Computed values

CsNiHfS3 (cesium nickel hafnium sulfide) (space group P-1) was studied in r2SCAN, where its electron density of states mass equals 3.6 m_e, its effective density of conduction states at 300 K equals 1.7e+20 per cm³, its distance to the next conduction band of its spin equals 0.03 eV, its hole mass equals 2.1 m_e, its hole density of states mass equals 4.6 m_e and its effective density of valence states at 300 K equals 2.5e+20 per cm³.
Er2(C2O4)(HPO3)2·4H2O (space group P-1) was studied in r2SCAN, where its electron density of states mass equals 11 m_e, its effective density of conduction states at 300 K equals 8.6e+20 per cm³, its distance to the next conduction band equals 2.48 eV, its hole mass equals 12 m_e, its hole density of states mass equals 12 m_e and its effective density of valence states at 300 K equals 9.9e+20 per cm³.
LaInS3 (lanthanum indium sulfide) (space group P2_1/m) was studied in r2SCAN+rVV10, where its electron density of states mass equals 1.8 m_e, its effective density of conduction states at 300 K equals 6.2e+19 per cm³, its distance to the next conduction band equals 0.40 eV, its hole mass equals 1.0 m_e, its hole density of states mass equals 4.0 m_e and its effective density of valence states at 300 K equals 2e+20 per cm³.
Within r2SCAN+U, RbCe2Br7 (rubidium cerium bromide) (space group Cmmm) is found to have an electron density of states mass of 38 m_e, an effective density of conduction states at 300 K of 5.8e+21 per cm³, a distance to the next conduction band of its spin of 0.00 eV, a hole density of states mass of 30 m_e, an effective density of valence states at 300 K of 4.1e+21 per cm³ and a distance to the next valence band of its spin of 0.00 eV.
Within r2SCAN+rVV10, Ba2OBrF (space group P3m1) is found to have an electron density of states mass of 0.45 m_e, an effective density of conduction states at 300 K of 7.6e+18 per cm³, a distance to the next conduction band of 1.06 eV, a hole mass of 7.0 m_e, a hole density of states mass of 17 m_e and an effective density of valence states at 300 K of 1.7e+21 per cm³.
Within r2SCAN+rVV10, C13H19NO7 (space group P2_1) is found to have an electron density of states mass of 9.9 m_e, an effective density of conduction states at 300 K of 7.8e+20 per cm³, a distance to the next conduction band of 0.09 eV, a hole mass of 7.5 m_e, a hole density of states mass of 7.7 m_e and an effective density of valence states at 300 K of 5.4e+20 per cm³.
Within r2SCAN+rVV10, KHC4O4F2 (space group Pbcm) is found to have an electron density of states mass of 1.8 m_e, an effective density of conduction states at 300 K of 6e+19 per cm³, a distance to the next conduction band of 0.00 eV, a hole mass of 7.1 m_e, a hole density of states mass of 11 m_e and an effective density of valence states at 300 K of 9.5e+20 per cm³.
Ra3Sb2S8 (space group P-3m1) was studied in r2SCAN+rVV10, where its electron density of states mass equals 0.52 m_e, its effective density of conduction states at 300 K equals 9.4e+18 per cm³, its distance to the next conduction band equals 0.47 eV, its hole mass equals 1.1 m_e, its hole density of states mass equals 2.0 m_e and its effective density of valence states at 300 K equals 7.2e+19 per cm³.
Within r2SCAN+rVV10, RbLaCdSe3 (rubidium lanthanum cadmium selenide) (space group Cmcm) is found to have an electron density of states mass of 0.29 m_e, an effective density of conduction states at 300 K of 3.9e+18 per cm³, a distance to the next conduction band of 0.54 eV, a hole mass of 2.0 m_e, a hole density of states mass of 3.6 m_e and an effective density of valence states at 300 K of 1.7e+20 per cm³.
AgNiGaF6 (space group P-31c) was studied in r2SCAN+U, where its electron density of states mass equals 0.35 m_e, its effective density of conduction states at 300 K equals 5.2e+18 per cm³, its distance to the next conduction band of its spin equals 1.02 eV, its distance to the conduction bottom of the other spin equals 0.06 eV, its hole mass equals 6.3 m_e and its hole density of states mass equals 14 m_e.
Within r2SCAN, Ca8P5H (space group I-4) is found to have an electron density of states mass of 3.6 m_e, an effective density of conduction states at 300 K of 1.7e+20 per cm³, a distance to the next conduction band of 0.18 eV, a hole mass of 0.99 m_e, a hole density of states mass of 1.9 m_e and an effective density of valence states at 300 K of 6.8e+19 per cm³.
C12H8Br2CuN2O5 (space group P-1) was studied in r2SCAN+rVV10, where its electron density of states mass equals 18 m_e, its effective density of conduction states at 300 K equals 1.9e+21 per cm³, its distance to the next conduction band of its spin equals 1.14 eV, its hole density of states mass equals 17 m_e, its effective density of valence states at 300 K equals 1.7e+21 per cm³ and its distance to the next valence band of its spin equals 0.23 eV.
Within r2SCAN, KLiCdS2 (potassium lithium cadmium sulfide) (space group P3m1) is found to have an electron density of states mass of 0.26 m_e, an effective density of conduction states at 300 K of 3.3e+18 per cm³, a distance to the next conduction band of 2.66 eV, a hole mass of 1.6 m_e, a hole density of states mass of 2.9 m_e and an effective density of valence states at 300 K of 1.2e+20 per cm³.
Within r2SCAN+U, SrNiCoF6 (strontium nickel cobalt fluoride) (space group P-31c) is found to have an electron density of states mass of 37 m_e, an effective density of conduction states at 300 K of 5.7e+21 per cm³, a distance to the next conduction band of its spin of 0.00 eV, a distance to the conduction bottom of the other spin of 0.47 eV, a hole density of states mass of 34 m_e and an effective density of valence states at 300 K of 5e+21 per cm³.
Within r2SCAN+rVV10, Rb4SmTm3Se8 (rubidium samarium thulium selenide) (space group R-3m) is found to have an electron density of states mass of 1.2 m_e, an effective density of conduction states at 300 K of 3.4e+19 per cm³, a distance to the next conduction band of 0.00 eV, a hole mass of 0.69 m_e, a hole density of states mass of 1.4 m_e and an effective density of valence states at 300 K of 4.2e+19 per cm³.
Within r2SCAN, La2CuTiS5 (space group Cmc21) is found to have an electron density of states mass of 2.1 m_e, an effective density of conduction states at 300 K of 7.7e+19 per cm³, a distance to the next conduction band of its spin of 0.02 eV, a hole mass of 3.9 m_e, a hole density of states mass of 8.9 m_e and an effective density of valence states at 300 K of 6.7e+20 per cm³.